Q: What does DFT-HSE06 give for interstitial H in non-crystalline Sn-Zn oxide of metal ratio Sn:Zn = 1:2 (18 sampled electron trap sites, EF at the CBM) (remark: a learned potential made the glass; not checked against measurements)?
A: The fraction of sites for which q = +1 is the stable charge state is 100 %.